Calculated properties

alpha-BiFeO3, arsenic-for-oxygen substitution, 1 out of 18 / DFT (r2SCAN) / M_tot per cell 0.998 Bohr magnetons / largest local magnetic moment (spin contribution) 3.945 Bohr magnetons
Al3GaSb4 [P3m1], neutral antimony vacancy (site 1 of 4), 32 atoms per supercell / B1WC (remark: doubtful) / M_tot per cell 0.500 Bohr magnetons / largest local magnetic moment (spin contribution) 0.039 Bohr magnetons
O6PbSr2Zr [P2_1/c], bismuth-for-zirconium substitution, 1 out of 4 / DFT (LDA) (remark: doubtful: the moment doesn't fit the electron count, so bands are partly filled on this k-mesh) / M_tot per cell 0.780 Bohr magnetons / largest local magnetic moment (spin contribution) 0.110 Bohr magnetons
zinc-blende CdTe [F-43m], Pt substituting for Cd, 1 in 16 / TASK (remark: doubtful) / M_tot per cell 2 Bohr magnetons / largest local magnetic moment (spin contribution) 0.732 Bohr magnetons
C4CsKN4Ni [C2/c], neutral potassium vacancy, 44 atoms per supercell / r2SCAN+rVV10 / M_tot per cell 1 Bohr magnetons / largest local magnetic moment (spin contribution) 0.282 Bohr magnetons
GaAlAs2 [P3m1], neutral Al vacancy (site 2 of 3), 48-atom cell / DFT (LDA) (remark: doubtful: the moment doesn't fit the electron count, so bands are partly filled on this k-mesh) / M_tot per cell 1.108 Bohr magnetons / largest local magnetic moment (spin contribution) 0.489 Bohr magnetons
CaCoC2O6 [R-3], S substituting for O, 1 in 24 / DFT-PBEsol / M_tot per cell 12 Bohr magnetons / largest local magnetic moment (spin contribution) 2.561 Bohr magnetons
ZrF4 [I41/amd], Sb substituting for Zr, 1 in 8 / DFT-PBEsol / M_tot per cell 1 Bohr magnetons / largest local magnetic moment (spin contribution) 0.242 Bohr magnetons